DFT results

## Y2SiWO8 [I-4]
GGA-PBEsol results
remark: doubtful
mh* (harmonic average over directions): 3.593 m_0

## DyTiFe11C [Imm2]
GGA-PBE results
volume per atom: 12.4 Å3/atom